Calculated properties

We ran r²SCAN on MoMnIrGe (F-43m) (+2% uniaxial strain along [001]) (remark: doubtful) and found that its longitudinal stress in uniaxial tension (+) or compression (−) is 3.869 GPa. When FeRuSr2O6 (C2/m) (+1% uniaxial strain along [100], other dimensions held) is calculated with r²SCAN, the longitudinal stress in uniaxial tension (+) or compression (−) is 2.887 GPa. We ran r²SCAN on AlGa6La (P4/mmm) (+2% uniaxial strain along [110]) and found that its longitudinal stress in uniaxial tension (+) or compression (−) is 0.134 GPa. We ran r²SCAN on SnInMgSb (P4mm) (-1.5% uniaxial strain along [001]) and found that its longitudinal stress in uniaxial tension (+) or compression (−) is -0.474 GPa. We ran r2SCAN+rVV10 on C32H16B2Co2O8 (P-1) (+2.4% uniaxial strain along [100]) and found that its longitudinal stress in uniaxial tension (+) or compression (−) is 0.275 GPa. We ran GGA-PBEsol on ZnCuO2 (P3m1) (+2% uniaxial strain along [1-100], other dimensions held) (remark: doubtful) and found that its longitudinal stress in uniaxial tension (+) or compression (−) is 3.898 GPa.